First-principles data

When MgZnO₂ in P3m1 (+3% biaxial (0001) strain at constant perpendicular cell length) is calculated with HSE06@PBE, the calculated bandgap energy is 2.94 eV. As measured, Mg0.5Zn0.5O (alloy) has a band gap of 4.5 eV (film, metastable solid solution). When K₄BiVCl₁₂ in R-3m is calculated with r2SCAN, the maximum local spin moment is 0.758 μB.